[DFT-r2SCAN] ordered Hf1.5Zr0.5BiP (P3m1): ΔHf = -0.97 eV per atom
[MS1] Be1 Pb2 S1 Se2 (P-3m1): ΔHf = -0.32 eV per atom